crystal & system & functional & remark & lowest temperature of the ALD window (scanned from 50 to 400 °C) [°C] \\
\hline
thermal atomic layer deposition of ruthenium on Ru(10-15) with RuCp(CO)2Et followed by O3 and then H2 & doses: 10 Pa for 2 s then 100 Pa for 10 s then 100 Pa for 10 s, with 5 s purges & a mean-field microkinetic model on r2SCAN+rVV10//rev-vdW-DF2 (worse than guessing on published processes) & this model missed its lab check; every site acts as a step edge in the model; the precursor already loosens a ligand as it lands; the model has no sink for the precursor's carbon, so any that stays limits growth & 175 \\